Computed values

crystal	case	theory	remark	result
(0001) surface of β-Si$_3$N$_4$ bearing 6.0 NH$_2$ and 6.0 NH per square nanometer	band of the scissor of NH2 bonded to Hf (mixed with the scissor of NH2 bonded to Hf and Si; 2 modes per cell) at the reacting site after the step N-HfCl(NH2)2* + NH3 → N-Hf(NH2)3* + HCl (earlier: HfCl4 binds at N-H and loses Cl as HCl, then NH3 replaces the grafted group's Cl with NH2, releasing HCl (twice)), supercell cross-section 1.5 nm²	rev-vdW-DF2	not checked against measurements; the product may have lower forms	IR intensity per cell with the field normal to the surface 7.3 km/mol
otherwise H-covered Si(110)	band of the antisymmetric Ge-H stretch of GeH3 bonded to Si (2 modes per cell) at the reacting site after the step Ge2H6(g) → GeH3* + GeH3* (at two top atoms that face each other across a trough (bare Si and bare Si)), 1.3 nm² cell	rev-vdW-DF2	not checked against measurements; the product may have lower forms	IR intensity per cell with the field normal to the surface 2.8 km/mol
bare Mo(110)	band of the Ta-Cl stretch of Cl bonded to Mo and Ta (mixed with the symmetric Mo-Cl stretch of Cl bonded to three Mo; one mode per cell) at the reacting site after the step TaCl5 → TaCl4* + Cl*, 1.1 nm² cell	r²SCAN+rVV10	not checked against measurements; the product may have lower forms	IR intensity per cell with the field normal to the surface 2.2 km/mol
amorphous SiO$_2$ with 2.1 OSiMe3/nm² and 2.1 OH/nm²	band of the antisymmetric Si-O stretch of OH bonded to Si (one mode per cell), supercell cross-section 1.5 nm²	DFT-PBEsol	not checked against measurements; one small patch, and a learned potential made the glass; rough, from few k-points	infrared intensity per cell, sum of the two in-plane polarizations 14 km/mol
hydroxylated m-HfO$_2$(-111) with 2.3 terminal and 2.3 bridging OH groups per nm²	band of the bend of OH bonded to Hf (one mode per cell) at the reacting site before the step O-H* + AlMe3 → O-AlMe2* + CH4, supercell cross-section 1.3 nm²	DFT-PBEsol	not checked against measurements	IR intensity per cell with the field normal to the surface 18 km/mol
uncovered hexagonal La$_2$O$_3$(0001)	band of the antisymmetric La-O stretch of O bonded to three La and Mo (mixed with the La-O stretch of O bonded to La and Mo; 2 modes per cell) at the reacting site after the step MoO2Cl2 → MoO2Cl* + Cl*, supercell cross-section 1.2 nm²	rev-vdW-DF2	not checked against measurements; the product may have lower forms; less sure, as it couples to atoms that were held	IR intensity per cell with the field normal to the surface 0.0 km/mol
hydroxylated α-Al$_2$O$_3$(0001) with a bridging OH density of 15.3 nm⁻²	band of the O-H stretch of weakly hydrogen-bonded OH bonded to two Al (one mode per cell) at the reacting site before the step O-MoCl4* + H2O → O-MoCl3(OH)* + HCl (earlier: MoCl5 binds at O-H and loses Cl as HCl), supercell cross-section 1.4 nm²	r²SCAN+rVV10	not checked against measurements	IR intensity per cell with the field normal to the surface 120 km/mol
InGaZnO$_4$ (amorphous, surface OH: 6.9 nm⁻²)	band of the umbrella of CH3 bonded to Si (2 modes per cell) at the reacting site after the step O-H* + O-SiMe2(NMe2)* → (O)2SiMe2* + HNMe2 (earlier: SiMe2(NMe2)2 binds at O-H and loses NMe2 as HNMe2), supercell cross-section 1.2 nm²	r²SCAN+rVV10	not checked against measurements; one small patch, and a learned potential made the glass; the product may have lower forms	IR intensity per cell with the field normal to the surface 37 km/mol
Ir(111), with a quarter layer of O in fcc hollows (2×2)	band of the rock of CH2 bonded to two C (mixed with the twist of CH2 bonded to C and Ir; bend of CH bonded to two C and Ru; the higher in wavenumber of 2 such; one mode per cell) at the reacting site after the step Ru(EtCp)2 → C14H17Ru* + H* (Ru(EtCp)2 dissociates at a C-H bond of an ethyl's CH3), 1.0 nm² cell	rev-vdW-DF2	not checked against measurements; the product may have lower forms	IR intensity per cell with the field normal to the surface 1.3 km/mol
Ru(0001), with a quarter layer of O in hcp hollows (2×2)	band of the rock of CH3 bonded to N (mixed with the antisymmetric deformation of CH3 bonded to N; the highest in wavenumber of 3 such; 4 modes per cell) at the reacting site after the step Hf(NMe2)4 → Hf(NMe2)3* + NMe2*, 1.0 nm² cell	r²SCAN+rVV10	not checked against measurements; the product may have lower forms	IR intensity per cell with the field normal to the surface 5.6 km/mol